Computed values

Crystal	Space group	Method	Result
monoclinic AuNbTi	No. 11	DFT (r2SCAN)	Ti spin moment magnitude (with SOC) 0.54 Bohr magnetons
tetragonal PtCo2Ti3	No. 123	DFT (r2SCAN)	Co spin moment magnitude (with SOC) 1.57 Bohr magnetons; net spin magnetisation including spin-orbit coupling 2.86 μB per formula unit
tetragonal Ti2ZrScSb2	No. 107	DFT (r2SCAN)	Ti spin moment magnitude (with SOC) 0.77 Bohr magnetons
orthorhombic Cu3Gd2TlS5	No. 63	DFT (r2SCAN)	Gd spin moment magnitude (with SOC) 6.91 Bohr magnetons
monoclinic BaNpP2O8	No. 15	DFT (r2SCAN)	Np spin moment magnitude (with SOC) 2.53 Bohr magnetons
tetragonal IrRh9Mn2	No. 123	DFT (r2SCAN)	Mn spin moment magnitude (with SOC) 3.73 Bohr magnetons
monoclinic Ir2RhFe	No. 12	DFT (r2SCAN)	Fe spin moment magnitude (with SOC) 3.22 Bohr magnetons
trigonal OsBaTeO6	No. 149	DFT (r2SCAN)	Os spin moment magnitude (with SOC) 0.99 Bohr magnetons
monoclinic Ga2Pt4U3	No. 12	DFT (r2SCAN)	U spin moment magnitude (with SOC) 1.84 Bohr magnetons
orthorhombic UInFeSe3	No. 63	r2SCAN+rVV10	Fe spin moment magnitude (with SOC) 3.11 Bohr magnetons; U spin moment magnitude (with SOC) 2.04 Bohr magnetons; net spin magnetisation including spin-orbit coupling 1.10 μB per formula unit
tetragonal NiRa2F6	No. 139	r2SCAN+U	Ni spin moment magnitude (with SOC) 1.72 Bohr magnetons
monoclinic VNi2TeSe2	No. 11	r2SCAN+rVV10	V spin moment magnitude (with SOC) 1.05 Bohr magnetons